| compound | space group | system | theory | mean outward shift of the defect site's first shell of neighbours [Å] | largest shift of a host atom [Å] |
|---|---|---|---|---|---|
| FeTa₆V | #139 | neutral Ta on the Fe site, cell size N_atoms = 32 | r2SCAN | 0.065 | 0.065 |